[r²SCAN on r²SCAN+rVV10 geometries] Ru(0001) surface with a 1/4 ML p(2×2) oxygen adlayer in hcp hollow sites, surface Ru atom (bonded to O and 9 Ru, and to 2 C of the adsorbate; 0.9 Å below the adsorbate-free surface's top heavy atom) beside intact adsorbed RuCpEt(CO)2, adsorbed at an areal density of 0.99/nm² (remark: at best metastable, as a reacted form is lower): ground-state QTAIM charge of Ru = 0.37 e, Bader charge on Ru in the core-hole state, including the charge of the hole = 0.04 e
[r²SCAN on r²SCAN+rVV10 geometries] RuAl(110) (clean surface), surface Ru atom (bonded to 6 Al and 4 Ru, and to Ti and I of the adsorbate; 0.2 Å above the adsorbate-free surface's top heavy atom) beside intact adsorbed TiI4, adsorbed at an areal density of 1.00/nm² (remark: partly dissociated, with a bond stretched by over 18%; at best metastable, as a reacted form is lower): ground-state QTAIM charge of Ru = -1.61 e, Bader charge on Ru in the core-hole state, including the charge of the hole = -1.49 e